Relaxed structures from a DFT study of the etch step PF3(g) → F (on 1 Al) + PF2 (on 1 O) (PF3 breaking its P-F bond) on bare amorphous Al2O3

They can include metastable forms, forms that only their symmetry keeps from distorting, and reference structures, such as a clean host or a free molecule. Many lattices were held, and may come from another functional. Learned potentials proposed many of the starting structures, and made any amorphous part.

A slab (36 Al, 3 F, 6 H, 57 O and 1 P atoms), relaxed in r2SCAN+rVV10 with the first 52 atoms held:
103
Lattice="10.3634 0 0 -0.0736 10.699 0 0 0 27.5" pbc="T T F"
H 0.559 4.656 6
H 9.607 0.713 6.199
H 5.632 10.403 6.731
O 0.467 5.129 6.829
O 9.748 10.666 6.761
H 9.216 6.821 7.071
O 5.081 10.394 7.52
H 5.85 3.325 7.611
H 1.074 0.032 7.696
O 8.667 6.339 7.703
O 9.895 2.857 7.856
O 7.309 9.059 7.923
O 7.394 1.112 8.008
O 5.21 2.731 8.013
O 2.407 3.369 8.13
Al 9.449 4.684 8.081
Al 1.776 5.05 8.104
O 2.843 6.349 8.106
Al 8.641 10.293 8.097
O 1.708 0.529 8.281
Al 1.059 2.227 8.485
Al 5.694 1.061 8.626
O 7.882 4.029 8.639
O 9.609 8.793 8.656
Al 8.473 2.212 8.85
Al 5.698 9.097 8.78
Al 8.071 7.672 8.858
O 3.776 9.044 9.201
Al 3.864 3.176 9.336
O 0.419 4.942 9.326
O 9.387 0.712 9.424
Al 3.141 7.388 9.432
O 4.031 1.361 9.509
O 6.329 7.542 9.528
Al 2.936 10.63 9.5
O 5.972 10.427 9.972
Al 6.879 4.149 10.114
O 0.801 2.328 10.245
O 5.134 4.168 10.174
Al 10.305 8.272 10.16
O 1.593 7.613 10.329
O 9.011 7.104 10.36
O 7.605 2.534 10.503
O 2.728 4.054 10.619
Al 0.226 0.58 10.739
O 4.096 6.629 10.674
Al 0.954 4.024 10.781
O 1.936 10.629 10.955
O 7.274 5.504 11.122
Al 5.875 6.843 11.183
O 9.971 9.604 11.252
Al 4.009 4.947 11.604
Al 5.891 10.11 11.676
Al 8.951 6.038 11.778
Al 8.098 1.829 11.995
O 10.144 4.616 12.002
Al 1.83 7.174 12.048
O 6.291 8.392 12.142
O 9.781 1.373 12.176
O 7.258 0.364 12.473
O 0.104 7.341 12.496
O 4.402 10.544 12.536
O 2.452 5.627 12.621
O 5.205 5.951 12.648
O 4.577 3.48 12.692
Al 2.529 10.358 12.697
O 2.545 8.514 12.918
Al 10.096 9.02 12.93
O 2.345 1.495 13.215
O 7.583 2.799 13.412
Al 0.598 1.376 13.519
O 8.534 5.842 13.506
O 0.77 10.317 13.546
Al 3.499 2.633 13.823
Al 5.922 3.265 13.842
Al 6.899 8.34 13.819
O 8.542 9.046 13.784
Al 9.89 4.636 13.886
Al 7.792 10.621 14.135
O 0.003 2.881 14.192
Al 4.847 0.047 14.315
Al 2.385 5.387 14.39
Al 5.108 6.06 14.368
O 5.002 1.808 14.507
O 6.269 9.859 14.584
Al 2.676 8.376 14.736
O 0.704 5.57 14.827
Al 8.732 2.626 14.869
O 2.982 3.879 14.854
O 6.083 4.655 14.914
O 3.518 6.715 14.896
O 6.445 7.079 14.861
O 3.4 9.936 14.912
Al 7.696 5.71 15.111
O 8.678 0.965 15.176
O 8.692 4.237 15.416
O 1.142 8.156 15.469
Al 0.077 6.899 15.819
O 8.75 6.774 16.123
F 0.299 6.383 17.596
P 9.033 6.232 18.269
F 8.838 7.767 18.506
F 9.716 5.978 19.687

A slab (36 Al, 3 F, 6 H, 57 O and 1 P atoms), relaxed in r2SCAN+rVV10 with the first 52 atoms held:
103
Lattice="10.3634 0 0 -0.0736 10.699 0 0 0 27.5" pbc="T T F"
H 0.559 4.656 6
H 9.607 0.713 6.199
H 5.632 10.403 6.731
O 0.467 5.129 6.829
O 9.748 10.666 6.761
H 9.216 6.821 7.071
O 5.081 10.394 7.52
H 5.85 3.325 7.611
H 1.074 0.032 7.696
O 8.667 6.339 7.703
O 9.895 2.857 7.856
O 7.309 9.059 7.923
O 7.394 1.112 8.008
O 5.21 2.731 8.013
O 2.407 3.369 8.13
Al 9.449 4.684 8.081
Al 1.776 5.05 8.104
O 2.843 6.349 8.106
Al 8.641 10.293 8.097
O 1.708 0.529 8.281
Al 1.059 2.227 8.485
Al 5.694 1.061 8.626
O 7.882 4.029 8.639
O 9.609 8.793 8.656
Al 8.473 2.212 8.85
Al 5.698 9.097 8.78
Al 8.071 7.672 8.858
O 3.776 9.044 9.201
Al 3.864 3.176 9.336
O 0.419 4.942 9.326
O 9.387 0.712 9.424
Al 3.141 7.388 9.432
O 4.031 1.361 9.509
O 6.329 7.542 9.528
Al 2.936 10.63 9.5
O 5.972 10.427 9.972
Al 6.879 4.149 10.114
O 0.801 2.328 10.245
O 5.134 4.168 10.174
Al 10.305 8.272 10.16
O 1.593 7.613 10.329
O 9.011 7.104 10.36
O 7.605 2.534 10.503
O 2.728 4.054 10.619
Al 0.226 0.58 10.739
O 4.096 6.629 10.674
Al 0.954 4.024 10.781
O 1.936 10.629 10.955
O 7.274 5.504 11.122
Al 5.875 6.843 11.183
O 9.971 9.604 11.252
Al 4.009 4.947 11.604
Al 5.884 10.119 11.677
Al 8.964 6.048 11.774
Al 8.094 1.831 12
O 10.144 4.614 12.001
Al 1.819 7.17 12.046
O 6.28 8.393 12.135
O 9.776 1.381 12.172
O 7.243 0.374 12.49
O 0.086 7.327 12.469
O 4.388 10.543 12.528
O 2.457 5.629 12.62
O 4.579 3.472 12.674
O 5.209 5.959 12.66
Al 2.515 10.358 12.699
O 2.519 8.516 12.914
Al 10.097 9.005 12.945
O 2.333 1.505 13.21
O 7.586 2.822 13.412
Al 0.588 1.381 13.516
O 8.543 5.847 13.507
O 0.756 10.325 13.546
Al 3.494 2.635 13.812
Al 5.912 3.246 13.826
Al 6.888 8.337 13.801
O 8.526 9.041 13.779
Al 9.914 4.643 13.873
O -0.006 2.884 14.198
Al 7.773 10.612 14.158
Al 4.825 0.041 14.305
Al 2.387 5.394 14.393
Al 5.09 6.063 14.379
O 4.995 1.8 14.496
O 6.238 9.839 14.567
Al 2.628 8.386 14.737
O 3.029 3.901 14.841
O 0.707 5.562 14.812
Al 8.728 2.64 14.88
O 6.072 4.644 14.897
O 3.514 6.737 14.896
O 6.483 7.057 14.872
O 3.363 9.947 14.894
Al 7.659 5.634 15.033
O 8.637 0.983 15.185
O 8.697 4.259 15.431
O 1.075 8.134 15.411
Al 0.304 6.764 16.07
O 8.795 6.795 16.191
F 7.905 9.025 16.703
P 8.002 7.586 17.37
F 0.851 6.167 17.513
F 9.231 7.928 18.291

A slab (36 Al, 3 F, 6 H, 57 O and 1 P atoms), relaxed in r2SCAN+rVV10 with the first 52 atoms held:
103
Lattice="10.3634 0 0 -0.0736 10.699 0 0 0 27.5" pbc="T T F"
H 0.559 4.656 6
H 9.607 0.713 6.199
H 5.632 10.403 6.731
O 0.467 5.129 6.829
O 9.748 10.666 6.761
H 9.216 6.821 7.071
O 5.081 10.394 7.52
H 5.85 3.325 7.611
H 1.074 0.032 7.696
O 8.667 6.339 7.703
O 9.895 2.857 7.856
O 7.309 9.059 7.923
O 7.394 1.112 8.008
O 5.21 2.731 8.013
O 2.407 3.369 8.13
Al 9.449 4.684 8.081
Al 1.776 5.05 8.104
O 2.843 6.349 8.106
Al 8.641 10.293 8.097
O 1.708 0.529 8.281
Al 1.059 2.227 8.485
Al 5.694 1.061 8.626
O 7.882 4.029 8.639
O 9.609 8.793 8.656
Al 8.473 2.212 8.85
Al 5.698 9.097 8.78
Al 8.071 7.672 8.858
O 3.776 9.044 9.201
Al 3.864 3.176 9.336
O 0.419 4.942 9.326
O 9.387 0.712 9.424
Al 3.141 7.388 9.432
O 4.031 1.361 9.509
O 6.329 7.542 9.528
Al 2.936 10.63 9.5
O 5.972 10.427 9.972
Al 6.879 4.149 10.114
O 0.801 2.328 10.245
O 5.134 4.168 10.174
Al 10.305 8.272 10.16
O 1.593 7.613 10.329
O 9.011 7.104 10.36
O 7.605 2.534 10.503
O 2.728 4.054 10.619
Al 0.226 0.58 10.739
O 4.096 6.629 10.674
Al 0.954 4.024 10.781
O 1.936 10.629 10.955
O 7.274 5.504 11.122
Al 5.875 6.843 11.183
O 9.971 9.604 11.252
Al 4.009 4.947 11.604
Al 5.89 10.11 11.676
Al 8.952 6.038 11.778
Al 8.098 1.827 11.994
O 10.145 4.616 12.002
Al 1.831 7.176 12.048
O 6.289 8.393 12.144
O 9.78 1.372 12.176
O 7.257 0.362 12.474
O 0.104 7.341 12.496
O 4.401 10.543 12.538
O 2.453 5.628 12.622
O 5.205 5.949 12.647
O 4.574 3.479 12.693
Al 2.527 10.358 12.698
O 2.544 8.514 12.923
Al 10.094 9.021 12.929
O 2.343 1.495 13.215
O 7.582 2.797 13.412
Al 0.595 1.374 13.522
O 8.534 5.84 13.505
O 0.767 10.315 13.549
Al 3.496 2.633 13.825
Al 5.92 3.263 13.842
Al 6.897 8.341 13.82
O 8.541 9.046 13.784
Al 9.891 4.636 13.885
Al 7.792 10.621 14.137
O 0.003 2.881 14.192
Al 4.846 0.047 14.317
Al 2.385 5.386 14.391
Al 5.107 6.058 14.367
O 4.999 1.807 14.509
O 6.269 9.859 14.589
Al 2.676 8.376 14.74
O 0.705 5.57 14.827
Al 8.732 2.625 14.867
O 2.979 3.877 14.857
O 6.081 4.653 14.914
O 3.519 6.714 14.898
O 6.444 7.076 14.859
O 3.399 9.936 14.917
Al 7.694 5.707 15.106
O 8.683 0.965 15.174
O 8.691 4.235 15.416
O 1.146 8.152 15.482
Al 0.079 6.896 15.823
O 8.748 6.771 16.12
F 0.288 6.358 17.59
P 9.011 6.169 18.238
F 8.799 7.693 18.526
F 9.688 5.875 19.652

A slab (36 Al, 3 F, 6 H, 57 O and 1 P atoms), relaxed in r2SCAN+rVV10 with the first 52 atoms held:
103
Lattice="10.3634 0 0 -0.0736 10.699 0 0 0 27.5" pbc="T T F"
H 0.559 4.656 6
H 9.607 0.713 6.199
H 5.632 10.403 6.731
O 0.467 5.129 6.829
O 9.748 10.666 6.761
H 9.216 6.821 7.071
O 5.081 10.394 7.52
H 5.85 3.325 7.611
H 1.074 0.032 7.696
O 8.667 6.339 7.703
O 9.895 2.857 7.856
O 7.309 9.059 7.923
O 7.394 1.112 8.008
O 5.21 2.731 8.013
O 2.407 3.369 8.13
Al 9.449 4.684 8.081
Al 1.776 5.05 8.104
O 2.843 6.349 8.106
Al 8.641 10.293 8.097
O 1.708 0.529 8.281
Al 1.059 2.227 8.485
Al 5.694 1.061 8.626
O 7.882 4.029 8.639
O 9.609 8.793 8.656
Al 8.473 2.212 8.85
Al 5.698 9.097 8.78
Al 8.071 7.672 8.858
O 3.776 9.044 9.201
Al 3.864 3.176 9.336
O 0.419 4.942 9.326
O 9.387 0.712 9.424
Al 3.141 7.388 9.432
O 4.031 1.361 9.509
O 6.329 7.542 9.528
Al 2.936 10.63 9.5
O 5.972 10.427 9.972
Al 6.879 4.149 10.114
O 0.801 2.328 10.245
O 5.134 4.168 10.174
Al 10.305 8.272 10.16
O 1.593 7.613 10.329
O 9.011 7.104 10.36
O 7.605 2.534 10.503
O 2.728 4.054 10.619
Al 0.226 0.58 10.739
O 4.096 6.629 10.674
Al 0.954 4.024 10.781
O 1.936 10.629 10.955
O 7.274 5.504 11.122
Al 5.875 6.843 11.183
O 9.971 9.604 11.252
Al 4.009 4.947 11.604
Al 5.891 10.108 11.678
Al 8.946 6.035 11.778
Al 8.098 1.826 11.994
O 10.143 4.616 12
Al 1.835 7.178 12.051
O 6.293 8.392 12.144
O 9.781 1.369 12.177
O 7.258 0.362 12.472
O 0.11 7.346 12.503
O 4.401 10.539 12.544
O 2.456 5.628 12.619
O 5.206 5.949 12.647
O 4.573 3.482 12.699
Al 2.529 10.356 12.693
O 2.551 8.514 12.931
Al 10.093 9.025 12.925
O 2.348 1.488 13.218
O 7.581 2.794 13.411
Al 0.598 1.373 13.521
O 8.529 5.843 13.503
O 0.771 10.313 13.55
Al 3.498 2.629 13.828
Al 5.923 3.267 13.847
Al 6.904 8.339 13.822
O 8.545 9.049 13.783
Al 9.882 4.636 13.884
Al 7.794 10.623 14.135
O 0.006 2.88 14.189
Al 4.85 0.044 14.323
Al 2.388 5.381 14.386
Al 5.117 6.057 14.368
O 5.002 1.806 14.512
O 6.275 9.86 14.587
O 0.705 5.575 14.813
Al 2.69 8.371 14.75
Al 8.734 2.625 14.864
O 2.965 3.867 14.861
O 6.085 4.654 14.921
O 3.522 6.705 14.899
O 6.443 7.081 14.863
O 3.419 9.924 14.944
Al 7.709 5.725 15.132
O 8.684 0.964 15.175
O 8.696 4.235 15.406
O 1.165 8.153 15.512
Al 0.049 6.917 15.771
O 8.757 6.782 16.12
P -0.042 6.171 18.138
F 9.47 4.893 18.31
F 9.487 7.188 18.951
F 1.058 5.86 19.203

A slab (36 Al, 3 F, 6 H, 57 O and 1 P atoms), relaxed in r2SCAN+rVV10 with the first 52 atoms held:
103
Lattice="10.3634 0 0 -0.0736 10.699 0 0 0 27.5" pbc="T T F"
H 0.559 4.656 6
H 9.607 0.713 6.199
H 5.632 10.403 6.731
O 0.467 5.129 6.829
O 9.748 10.666 6.761
H 9.216 6.821 7.071
O 5.081 10.394 7.52
H 5.85 3.325 7.611
H 1.074 0.032 7.696
O 8.667 6.339 7.703
O 9.895 2.857 7.856
O 7.309 9.059 7.923
O 7.394 1.112 8.008
O 5.21 2.731 8.013
O 2.407 3.369 8.13
Al 9.449 4.684 8.081
Al 1.776 5.05 8.104
O 2.843 6.349 8.106
Al 8.641 10.293 8.097
O 1.708 0.529 8.281
Al 1.059 2.227 8.485
Al 5.694 1.061 8.626
O 7.882 4.029 8.639
O 9.609 8.793 8.656
Al 8.473 2.212 8.85
Al 5.698 9.097 8.78
Al 8.071 7.672 8.858
O 3.776 9.044 9.201
Al 3.864 3.176 9.336
O 0.419 4.942 9.326
O 9.387 0.712 9.424
Al 3.141 7.388 9.432
O 4.031 1.361 9.509
O 6.329 7.542 9.528
Al 2.936 10.63 9.5
O 5.972 10.427 9.972
Al 6.879 4.149 10.114
O 0.801 2.328 10.245
O 5.134 4.168 10.174
Al 10.305 8.272 10.16
O 1.593 7.613 10.329
O 9.011 7.104 10.36
O 7.605 2.534 10.503
O 2.728 4.054 10.619
Al 0.226 0.58 10.739
O 4.096 6.629 10.674
Al 0.954 4.024 10.781
O 1.936 10.629 10.955
O 7.274 5.504 11.122
Al 5.875 6.843 11.183
O 9.971 9.604 11.252
Al 4.009 4.947 11.604
Al 5.873 10.109 11.68
Al 8.941 6.029 11.768
Al 8.102 1.82 11.985
O 10.151 4.641 11.983
Al 1.857 7.178 12.054
O 9.779 1.351 12.18
O 6.272 8.396 12.161
O 7.263 0.351 12.439
O 0.135 7.338 12.504
O 2.469 5.624 12.625
O 5.213 5.937 12.642
O 4.392 10.538 12.576
O 4.552 3.467 12.71
Al 2.506 10.361 12.693
Al 10.095 9.001 12.906
O 2.571 8.509 12.958
O 2.303 1.448 13.295
O 7.561 2.757 13.425
O 8.533 5.841 13.489
Al 0.514 1.32 13.612
O 0.777 10.259 13.559
Al 3.473 2.607 13.844
Al 6.907 8.355 13.836
O 8.554 9.027 13.753
Al 5.905 3.261 13.862
Al 9.922 4.692 13.873
O 0.05 2.953 14.123
Al 7.864 10.626 14.069
Al 4.873 0.039 14.354
Al 2.41 5.367 14.392
Al 5.142 6.049 14.364
O 4.992 1.803 14.533
O 6.345 9.916 14.605
Al 8.788 2.661 14.799
O 0.738 5.618 14.825
Al 2.742 8.351 14.769
O 8.984 0.957 14.934
O 2.971 3.855 14.883
O 6.103 4.653 14.92
O 3.549 6.682 14.905
O 6.449 7.089 14.865
O 3.512 9.863 15.041
Al 7.747 5.75 15.14
O 8.716 4.242 15.404
O 1.258 8.141 15.645
Al 0.087 6.903 15.859
O 8.793 6.815 16.081
F 0.863 6.578 17.605
P 2.045 7.744 18.002
F 1.032 8.881 18.33
F 2.157 7.175 19.466
